{"formula": "antipolar Pbca phase of HfO2 with Sc and V substituted on 9.38% and 9.38% of the cation sites, respectively", "case": "stress-free, one quasi-random Hf26Sc3V3O64 cell", "xc": "r2SCAN+rVV10", "average Bader charge of Sc [e]": 2.13, "average Bader charge of Hf [e]": 2.73, "average Bader charge of V [e]": 2.35, "average Bader charge of O [e]": -1.32}
{"formula": "antipolar o-HfO2 (Pbca) with 6.25% Sc cation substitution compensated by 1.56% vacancies on the O sublattice", "case": "clamped to the polar phase's (001) plane at +3% biaxial strain, in its own lowest orientation, one quasi-random Hf30Sc2O63 cell", "xc": "r2SCAN+rVV10", "average Bader charge of Sc [e]": 2.12, "average Bader charge of Hf [e]": 2.73, "average Bader charge of O [e]": -1.37}
{"formula": "tetragonal (P42/nmc) ZrO2 with Sc on 12.5% of the cation sites and compensating vacancies on 3.12% of the O sites", "case": "clamped to the polar phase's (111) plane at 0% biaxial strain, in its own lowest orientation, one quasi-random Zr28Sc4O62 cell", "xc": "r2SCAN+rVV10", "average Bader charge of Sc [e]": 2.12, "average Bader charge of Zr [e]": 2.69, "average Bader charge of O [e]": -1.35}